First-principles data

## C3 Si5 [I-42m], +3% uniaxial strain along [001]
DFT (r2SCAN) results
lattice constant a: 4.614 Å
lattice constant c: 9.484 Å
density: 2.903 g/cm³
mean distance to the nearest neighbour: 1.977 Å
shortest distance from C to its first shell of neighbours: 1.931 Å
longest distance from C to its first shell of neighbours: 1.971 Å

## In3Ga3P4Sb2 [P3m1]
DFT (r2SCAN) results
lattice constant a: 4.170 Å
lattice constant c: 20.59 Å
density: 4.933 g/cm³
mean distance to the nearest neighbour: 2.497 Å
shortest distance from Ga to its first shell of neighbours: 2.357 Å
longest distance from Ga to its first shell of neighbours: 2.654 Å

## Ba3 O1 Si1 [Imma]
DFT (r2SCAN) results
lattice constant a: 7.564 Å
lattice constant b: 10.78 Å
lattice constant c: 7.573 Å
density: 4.908 g/cm³
mean distance to the nearest neighbour: 2.834 Å

## Ba3 O9 W2 [R-3m]
hybrid DFT (HSE06) results
lattice constant a: 5.731 Å
lattice constant c: 20.94 Å
density: 7.725 g/cm³
mean distance to the nearest neighbour: 2.088 Å

## B3AlP3As [Amm2], at 1.5 GPa
DFT (r2SCAN) results
lattice constant a: 3.377 Å
lattice constant b: 6.902 Å
lattice constant c: 9.776 Å
density: 3.312 g/cm³
mean distance to the nearest neighbour: 2.062 Å
shortest distance from As to its first shell of neighbours: 2.034 Å

## ordered Ba<sub>0.5</sub>Sr<sub>0.5</sub>HfO<sub>3</sub> [R3]
DFT (r2SCAN) results
lattice constant a: 5.686 Å
lattice constant c: 16.53 Å
density: 7.297 g/cm³
mean distance to the nearest neighbour: 2.152 Å
shortest distance from O to its first shell of neighbours: 2.050 Å
longest distance from O to its first shell of neighbours: 2.155 Å

## BaNbSbO6 [Cm]
DFT (r2SCAN) results
lattice constant a: 10.06 Å
lattice constant b: 3.951 Å
lattice constant c: 7.886 Å
density: 5.201 g/cm³
mean distance to the nearest neighbour: 1.986 Å
β of the conventional cell: 114.2 °

## Pt3 Ta1 [Pm-3m]
DFT (r2SCAN) results
lattice constant a: 3.971 Å
density: 20.32 g/cm³
mean distance to the nearest neighbour: 2.808 Å

## AlB2-type CaSi<sub>2</sub> [P6/mmm], at 10 GPa
DFT (r2SCAN) results
lattice constant a: 3.941 Å
lattice constant c: 3.994 Å
density: 2.976 g/cm³
mean distance to the nearest neighbour: 2.526 Å
shortest distance from Si to its first shell of neighbours: 2.275 Å
longest distance from Si to its first shell of neighbours: 2.275 Å
measured: CaSi2 (C12, R-3m) at ambient pressure: density = 2.5 g/cm³

## MgZnIn [F-43m]
DFT (r2SCAN) results
lattice constant a: 6.374 Å
density: 5.246 g/cm³
mean distance to the nearest neighbour: 2.760 Å
mean distance from Zn to its 8 nearest neighbours: 2.760 Å

## Ba1 Co1 Mn1 P2 [I-4m2]
DFT (r2SCAN) results
remark: doubtful: the cells may be in different spin or electronic states, so their differences needn't come from the stated change
lattice constant a: 3.803 Å
lattice constant c: 12.40 Å
density: 5.798 g/cm³
mean distance to the nearest neighbour: 2.428 Å

## Ga2 Te5 [C2/m]
r²SCAN+D3(BJ) results
lattice constant a: 13.37 Å
lattice constant b: 4.176 Å
lattice constant c: 9.951 Å
density: 5.753 g/cm³
mean distance to the nearest neighbour: 2.663 Å
β of the conventional cell: 126.1 °
measured: Ga2 Te5 (tetragonal, I4/m): density = 5.85 g/cm³

## SiSn [Fmmm]
DFT (r2SCAN) results
lattice constant a: 4.161 Å
lattice constant b: 9.962 Å
lattice constant c: 10.99 Å
density: 4.279 g/cm³
mean distance to the nearest neighbour: 2.523 Å
shortest distance from Si to its first shell of neighbours: 2.421 Å

## CoN [F-43m]
DFT (r2SCAN) results
lattice constant a: 4.214 Å
density: 6.473 g/cm³
mean distance to the nearest neighbour: 1.825 Å
measured: a = 4.28 Å (zinc blende)

## Au1 In1 Ti1 [F-43m]
DFT (r2SCAN) results
lattice constant a: 6.294 Å
density: 9.579 g/cm³
mean distance to the nearest neighbour: 2.726 Å

## ordered In<sub>0.5</sub>Ga<sub>0.5</sub>P<sub>0.5</sub>As<sub>0.5</sub> [R3m]
DFT (r2SCAN) results
lattice constant a: 4.087 Å
lattice constant c: 40.25 Å
density: 4.969 g/cm³
mean distance to the nearest neighbour: 2.454 Å

## Ca2 H1 Sb1 [P4/nmm]
DFT-PBEsol results
lattice constant a: 4.537 Å
lattice constant c: 8.556 Å
density: 3.827 g/cm³
mean distance to the nearest neighbour: 2.507 Å

## ordered AgAlSe<sub>0.5</sub>S<sub>1.5</sub> [C2]
hybrid DFT (HSE06) results
lattice constant a: 11.96 Å
lattice constant b: 5.768 Å
lattice constant c: 5.852 Å
density: 4.160 g/cm³
mean distance to the nearest neighbour: 2.355 Å
β of the conventional cell: 118.4 °

## Mo1 Ta7 [Cmmm], -2.4% biaxial strain in the (010) plane
DFT (r2SCAN) results
lattice constant a: 6.424 Å
lattice constant b: 13.52 Å
lattice constant c: 3.194 Å
density: 16.32 g/cm³
mean distance to the nearest neighbour: 2.799 Å
shortest distance from Mo to its first shell of neighbours: 2.773 Å

## Ge1 O8 Ti1 Zr2 [Imm2]
hybrid DFT (HSE06) results
lattice constant a: 6.608 Å
lattice constant b: 6.628 Å
lattice constant c: 6.183 Å
density: 5.285 g/cm³
mean distance to the nearest neighbour: 1.934 Å

## HfFe2Sn [Fm-3m]
DFT (r2SCAN) results
lattice constant a: 6.161 Å
density: 11.61 g/cm³
mean distance to the nearest neighbour: 2.668 Å
mean distance from Hf to its 8 nearest neighbours: 2.668 Å

## Au1 Pt1 Ru1 V1 [Pmmm], -3% biaxial strain in the (100) plane
DFT (r2SCAN) results
remark: doubtful
lattice constant a: 3.945 Å
lattice constant b: 3.753 Å
lattice constant c: 3.925 Å
density: 15.54 g/cm³
mean distance to the nearest neighbour: 2.715 Å
shortest distance from V to its first shell of neighbours: 2.715 Å

## In2 Te1 [C2/m], -3% biaxial strain in the (001) plane
DFT-PBEsol results
lattice constant a: 12.57 Å
lattice constant b: 4.217 Å
lattice constant c: 6.473 Å
density: 6.954 g/cm³
mean distance to the nearest neighbour: 2.993 Å
shortest distance from In to its first shell of neighbours: 2.979 Å
measured: unstrained In2 Te1 (phase not stated): density = 6.47 g/cm³

## Ti5Te [Cmmm]
DFT-PBEsol results
lattice constant a: 4.030 Å
lattice constant b: 13.01 Å
lattice constant c: 3.913 Å
density: 5.942 g/cm³
mean distance to the nearest neighbour: 2.809 Å
shortest distance from Ti to its first shell of neighbours: 2.809 Å